Within DFT (r2SCAN), the V_Se–V_Zn center in sphalerite ZnSe (charge -2) (remark: such values missed their lab check, which had only other elements) is found to have an initial-state chemical shift of the Zn 2p binding energy with respect to the defect-free host, averaged over 3 atoms located 2.6 Å from the center of the defect of -0.45 eV, an initial-state chemical shift of the Se 3d binding energy with respect to the defect-free host, averaged over 3 atoms located 2.9 Å from the center of the defect of -1.37 eV, an initial-state chemical shift of the Se 3d binding energy with respect to the defect-free host, averaged over 6 atoms located 4.0 Å from the center of the defect of -0.63 eV and an initial-state chemical shift of the Zn 2p binding energy with respect to the defect-free host, averaged over 5 atoms located 4.1 Å from the center of the defect of -0.80 eV.